First-principles data

## Ir(111) on FeB-structured TiSi(210)
r2SCAN+rVV10 results
spacing: 1.74 Å

## interface between ScNi2Ga and O-terminated diamond(001)
DFT (r2SCAN) results
interface energy: -4.36 J/m²

## interface between Ca5Ge3 and SiGe(110)
r2SCAN with HSE06 band edges results
electron barrier: 0.84 eV
hole barrier: 0.20 eV

## CdSnAs2(110)/AgGaTe2(110) heterostructure
r2SCAN+rVV10 with dielectric-dependent hybrid r2SCAN band edges results
remark: not checked against measurements
valence offset (film less substrate): 0.02 eV
conduction offset (film less substrate): -0.95 eV

## amorphous Zr0.6Ti0.4O2 on monolayer MoS2
dielectric-dependent PBE0 results
remark: a learned potential made the glass; this method failed its lab check
calculated insulator gap: 4.991 eV

## V6C5(0001)/tetragonal ZrO2(001)
r2SCAN+rVV10 results
shortest distance across: 1.98 Å
interface dipole: 1.27 eV

## Cu(001) on Al2O3(01−12) (corundum structure)
r2SCAN+rVV10 results
remark: this method failed a lab check: a work of adhesion's change between two substrates
work of separation: 1.16 J/m²
work of adhesion (at most twice the metal's surface energy): 1.16 J/m²
contact angle: 115 degrees
observed: Cu on Al2O3 (α): work of adhesion = 0.475 J/m² (solid metal, hydrogen atmosphere, high temperature, contact angle)

## AuSn(0001)/TbMg(110)
r2SCAN+rVV10 results
work of separation: 2.55 J/m²
shortest distance across: 2.55 Å
contact potential: 0.44 eV

## TiGe2(010)/MgAl2C2(0001)
r2SCAN+rVV10 with HSE06 band edges results
remark: this method failed a lab check: a barrier's change between two metals on one substrate
electron barrier: 1.72 eV
hole barrier: 0.81 eV

## Y2C(0001)/ZnF2(100)
r2SCAN+rVV10 results
shortest distance across: 2.22 Å
interface dipole: -0.59 eV

## Hg0.5Zn0.5S/Cd0.125Mg0.875S on GaAs(001)
HSE06 + SOC results
electron barrier from the first layer into the second: 1.413 eV
hole barrier from the first layer into the second: 1.060 eV
calculated first layer's gap: 1.577 eV
calculated second layer's gap: 4.050 eV

## Cu2CdGeTe4(001)/LaCuO2(01-12) heterostructure
r2SCAN+rVV10 with HSE06 band edges results
valence offset (film less substrate): 1.60 eV
conduction offset (film less substrate): -1.69 eV